{"compound": "Mo2V2SeTe7", "space_group": "P3m1", "system": "Fe substituting for Mo (site 1 of 2), 16.7% Fe", "method": "r2SCAN+rVV10", "density of states within about 0.4 eV of the Fermi level [states/eV per atom]": 0.315, "spin polarisation near the Fermi level [%]": 54.59, "net spin moment of the cell [μB]": 7.976, "largest spin moment on one atom [μB]": 2.333}
{"compound": "CSi₅", "space_group": "P-6m2, #187", "system": "Sb_Si defect (site 5 of 5), substituted fraction x = 1/30", "method": "GFN1-xTB (tight binding)", "remark": "doubtful: this method may have relaxed the cell to another structure than the given one", "density of states within about 0.4 eV of the Fermi level [states/eV per atom]": 0.184}
{"compound": "LiGa", "space_group": "Fd-3m", "system": "neutral Ga vacancy, 32-atom cell", "method": "rev-vdW-DF2", "density of states within about 0.4 eV of the Fermi level [states/eV per atom]": 0.159}
{"compound": "TaMoS4", "space_group": "P-6m2", "system": "Re substituting for Ta, 1 in 4", "method": "PBE", "density of states within about 0.4 eV of the Fermi level [states/eV per atom]": 0.174}
{"compound": "Pd3Pb", "space_group": "Pm-3m", "method": "PBEsol", "remark": "doubtful", "density of states within about 0.4 eV of the Fermi level [states/eV per atom]": 0.247}
{"compound": "titanium diselenide (TiSe₂)", "system": "Sc_Ti defect in a sheet, 14.3% Sc substitution", "method": "PBEsol", "density of states within about 0.4 eV of the Fermi level [states/eV per atom]": 0.220}
{"compound": "LaIrSi₃", "space_group": "I4mm, #107", "system": "Al_Si defect (5-fold site), substituted fraction x = 1/15", "method": "PBEsol", "density of states within about 0.4 eV of the Fermi level [states/eV per atom]": 0.314}
{"compound": "Sn2Ge3CSi4", "space_group": "Cm", "method": "MS2", "density of states within about 0.4 eV of the Fermi level [states/eV per atom]": 0.087}